Simulation summary

Compound & Method & Result \\
\hline
Ge hopping along C(for Si²⁺)-O-Si²⁺ at a Si(001)/SiO2 interface, model A (across 7: Si-O-Si 138°) at -6.0% strain & PET-MAD (a learned potential) & formation energy relative to the atom in crystalline Si 1.47 eV; energy change in the hop 1.57 eV \\
Si hopping along O-Si⁴⁺-O at a Si(110)/SiO2 interface, model D (around 28: Si-O-Si 158° and 135°) & PET-MAD (a learned potential) & formation energy relative to the atom in crystalline Si 4.23 eV; energy change in the hop -0.538 eV \\
As atom jumping along the Si³⁺–O–Si³⁺ linkage with a 136° bond angle at site 14 of Si(111)/SiO$_{2}$ interface model A & r2SCAN (CP2K, relaxed) & formation energy relative to the atom in crystalline Si 3.28 eV; migration barrier 0.332 eV \\
Rb hopping along Si⁰-Si²⁺-O at a Si(001)/SiO2 interface, model A (entry 12: Si-Si 2.33 Å, Si-O-Si 138°) & PET-MAD (a learned potential) & formation energy relative to the atom in crystalline Si -4.45 eV; migration barrier 0.0205 eV \\
P hopping along O-Ge(for Si⁴⁺)-O in amorphous SiO2, model D (around 128: Si-O-Si 150° and 133°) & PET-MAD (a learned potential) & formation energy relative to the atom in crystalline Si 3.44 eV; migration barrier 0.801 eV \\
O hopping along Si⁴⁺-O-Si⁴⁺ in amorphous SiO2, model C (across 46: Si-O-Si 162°) & PET-MAD (a learned potential) & formation energy relative to the atom in crystalline Si 4.99 eV; energy change in the hop -6.1e-05 eV \\
carbon diffusion via Si⁰–Si²⁺–O in Si(001)/SiO$_{2}$ interface model A (entry 38, d(Si–Si) = 2.34 Å, ∠Si–O–Si = 143°) & HSE06 & formation energy relative to the atom in crystalline Si 1.15 eV; energy change in the hop 3.55 eV; migration barrier 3.78 eV \\
boron diffusion via the Si¹⁺-O-Si⁴⁺ pathway in Si(110)/SiO$_{2}$ interface model A (across path 34, ∠Si-O-Si = 164°) at a strain of +0.7% & HSE06 (CP2K, on relaxed structures) & formation energy relative to the atom in crystalline Si 1.92 eV; energy change in the hop 0.201 eV \\
Ba hopping along O-Si⁴⁺-O at a Si(111)/SiO2 interface, model A (around 1: Si-O-Si 117° and 117°) at -2.4% strain & HSE06 (VASP, on relaxed structures) & formation energy relative to the atom in crystalline Si -5.81 eV; energy change in the hop 2.37 eV \\
P migration along the O-Si⁴⁺-O path at the Si(111)/SiO$_{2}$ interface (model D, around site 24, Si-O-Si angles 145° and 134°) & PET-MAD (a learned potential) & formation energy relative to the atom in crystalline Si 3.92 eV; energy change in the hop 0.746 eV \\
O jump along Si³⁺–(NH)_O–Si⁴⁺ at the SiO$_{2}$/Si(001) interface (model A, across, no. 2, θ(Si–O–Si) = 124°, strain ε = +8.0%) & PET-MAD (a learned potential) & formation energy relative to the atom in crystalline Si 3.67 eV; migration barrier 0.598 eV \\
Si hopping along Si¹⁺-C(for Si¹⁺)-O at a Si(110)/SiO2 interface, model D (entry 51: Si-Si 2.46 Å, Si-O-Si 149°) & HSE06 (CP2K, on relaxed structures) & formation energy relative to the atom in crystalline Si 0.691 eV; energy change in the hop -2.73 eV \\
Si(001)/SiO$_{2}$ interface model B at -3.0% strain with C diffusing along NH-Si(IV)-O around site 12 (one O replaced by NH, Si-O-Si angles 138° and 133°) & PET-MAD (a learned potential) & formation energy relative to the atom in crystalline Si 3.33 eV; energy change in the hop 1.29 eV \\
Al hopping along Si¹⁺-Si¹⁺-O at a Si(110)/SiO2 interface, model A (entry 61: Si-Si 2.31 Å, Si-O-Si 150°) & PET-MAD (a learned potential) & formation energy relative to the atom in crystalline Si 1.65 eV; migration barrier 0.223 eV \\
-1.2%-strained Si(110)/SiO$_{2}$ interface model A with Sb migrating across site 19 on the Si³⁺–O–Si⁴⁺ path (θ(Si–O–Si) = 143°) & r2SCAN (CP2K, relaxed) & formation energy relative to the atom in crystalline Si 3.86 eV; energy change in the hop -2.89 eV; migration barrier 0.18 eV \\
N hop at the -1.2%-strained Si(110)-SiO$_{2}$ interface (model A, entry 29, path Si1+ → Si1+ → O, Si-Si = 2.38 Å, Si-O-Si = 143 deg) & PET-MAD (a learned potential) & formation energy relative to the atom in crystalline Si -1.28 eV; energy change in the hop 4.02 eV \\
lead hopping along O-Si⁴⁺-O at the -0.1%-strained Si(110)/SiO$_{2}$ interface (model A, around site 35, Si-O-Si bond angles of 150° and 153°) & PET-MAD (a learned potential) & formation energy relative to the atom in crystalline Si 1.97 eV; energy change in the hop 0.541 eV \\
xenon diffusion via O-Si⁴⁺-O around site 60 in amorphous SiO$_{2}$ model A (Si-O-Si bond angles of 133° and 140°) & HSE06 & formation energy relative to the atom in crystalline Si -7.10 eV; energy change in the hop 0.800 eV \\
Te hopping along Si⁰-Si²⁺-O at a Si(001)/SiO2 interface, model A (entry 10: Si-Si 2.37 Å, Si-O-Si 138°) & PET-MAD (a learned potential) & formation energy relative to the atom in crystalline Si 1.66 eV; migration barrier 0.0894 eV \\
Si hopping along Sn(for Si²⁺)-O-Si²⁺ at a Si(001)/SiO2 interface, model A (across 7: Si-O-Si 138°) & PET-MAD (a learned potential) & formation energy relative to the atom in crystalline Si 1.91 eV; energy change in the hop 0.709 eV \\
O→O hop of Ge across Si⁴⁺ at the (110) Si/SiO$_{2}$ interface (model A, site 1, θ(Si–O–Si) = 125°, 138°) & r2SCAN (VASP, on a learned potential's structure) & formation energy relative to the atom in crystalline Si 3.94 eV; energy change in the hop 0.520 eV \\
one antimony atom moving along the Pb-O-Si⁴⁺ linkage (one Si⁴⁺ replaced by Pb) in the amorphous SiO$_{2}$ network (model A, across 1, 119° Si-O-Si angle) & PET-MAD (a learned potential) & formation energy relative to the atom in crystalline Si 0.936 eV; energy change in the hop -0.107 eV \\
iodine jump from O-site NH via Si⁴⁺ to O, around site 116 (Si-O-Si bond angles 154° and 141°) in model A of the amorphous SiO$_{2}$ network & PET-MAD (a learned potential) & formation energy relative to the atom in crystalline Si -0.455 eV; migration barrier 2.23 eV \\
F diffusion jump along Si³⁺-O-Si³⁺ bridge 13 in SiO$_{2}$/Si(110) interface model D (∠Si-O-Si = 137°) & HSE06 (CP2K, on relaxed structures) & formation energy relative to the atom in crystalline Si -2.31 eV; migration barrier 2.95 eV \\